With rVV10, we obtain for Bi2SSe2 (C2/m, no. 12) a bulk modulus of 38 GPa. With DFT (PBEsol), we obtain for a neutral vacancy on the O sublattice (site 8 of 8) in Mg3Ga2GeO8 (Cm, no. 8) (28 atoms per supercell, pure elements as reference) a formation energy E_f of 5.71 eV. With MACE-MPA-0 (machine-learned potential), we obtain for CaLa4Zn5 intermetallic (P4/mmm, no. 123) a formation energy of -0.31 eV atom⁻¹. Calculations on a neutral vacancy on the Au sublattice in yttrium gold copper silicide Y2AuCuSi2 (P-6m2, no. 187) (24 atoms per supercell, pure elements as reference) with DFT (PBEsol) yield a formation energy E_f of 1.85 eV. Calculations on the (10-10) surface plane of Pd5Ni intermetallic (R32, no. 155) (6.7 Å slab) with DFT (PBEsol) yield a specific surface energy of 1.92 J m-2. Calculations on the (11-20) surface of Ga3AlN4 (R3m) (6.3 Å film) with DFT (PBEsol) yield an ionization potential (IP) of 5.83 eV. With DFT (PBEsol), we obtain for the (010) surface plane of magnesium cadmium sulfide Mg2CdS3 (Fdd2, no. 43) (12.1 Å slab) a calculated Eg (direct) of 2.631 eV. With DFT (r2SCAN), we obtain for Sc2AgGa2 intermetallic (C2/m, no. 12) a formation energy of -0.55 eV atom⁻¹. With hybrid DFT (HSE06), we obtain for the (110) surface plane of MgAgSn intermetallic (I4/mmm, no. 139) (4.5 Å slab) a calculated bandgap energy of 0.00 eV. With DFT (r2SCAN), we obtain for a neutral Cd vacancy (site 1 of 3) in Cd5ZnS3Se3 (R3) (24-atom cell, from the pure elements) a formation energy E_f of 3.79 eV. Calculations on La3Pd2Au3 (Cmcm) with hybrid DFT (HSE06) (remark: doubtful: it includes the strain energy of another functional's geometry) yield a formation energy of -0.92 eV atom⁻¹. Calculations on Pb replacing Pd in TaPd intermetallic (P4/nmm, no. 129) (1/16 substitution) with r2SCAN+rVV10 yield a substitution energy of 2.19 eV.